Q: What does r2SCAN+rVV10 give for a Zr atom (in C9H17N2Zr; bonded to 2 N and 5 C, and to 2 O of the surface) of reacted ZrCp(NMe2)3 (split into C9H17N2Zr (on Mo and O) and C2H6N (on Mo)) on Mo(110)-(2×1) with 0.5 ML of O in threefold hollow sites (θ = 0.89 nm⁻²) (remark: other products may be lower)?
A: The shortest bond length Zr-N is 2.09 Å, the longest bond length Zr-N is 2.23 Å, the shortest bond length Zr-C is 2.53 Å, the longest bond length Zr-C is 2.62 Å, the shortest bond length Zr-O (to the surface) is 2.18 Å and the longest bond length Zr-O (to the surface) is 2.22 Å.

Task: estimate the r2SCAN+rVV10 result for a Zr atom (in C9H17N2O3Zr; bonded to 2 N and 5 C, and to O of the surface) of the adsorbed product of the step O-Zr(C5H5)(NMe2)2* + O3 → O-Zr(C5H5)(NMe2)(NMeCH2-OOOH)* (earlier: ZrCp(NMe2)3 binds at O-H and loses NMe2 as HNMe2) on hydroxylated α-cristobalite SiO2(101) (single silanols, 4.9 OH/nm²) (θ = 0.61 nm⁻²) (remark: the product may have lower forms).
Answer: shortest bond length Zr-N 2.07 Å, longest bond length Zr-N 2.13 Å, shortest bond length Zr-C 2.50 Å, longest bond length Zr-C 2.54 Å, bond length Zr-O (to the surface) 1.99 Å and height above the adsorbate-free surface's top heavy atom 1.7 Å

Task: estimate the r2SCAN+rVV10 result for a Zr atom (in C6H18N3Zr; bonded to 3 N, and to 3 O of the surface) of reacted ZrCp(NMe2)3 (split into C6H18N3Zr (on Al and O) and C5H5 (on Al)) on bare α-Al2O3(0001) (coverage 0.73 per nm²) (remark: other products may be lower).
Answer: shortest bond length Zr-N 2.01 Å, longest bond length Zr-N 2.34 Å, shortest bond length Zr-O (to the surface) 2.16 Å, longest bond length Zr-O (to the surface) 2.24 Å and height above the adsorbate-free surface's top heavy atom 1.5 Å